We ran DFT-LDA on Y3AlO6 [Cmc2_1] (P = 9 GPa) (remark: doubtful: it includes the strain energy of another functional's geometry) and found that its H − H(R3) is -91.29 meV atom⁻¹.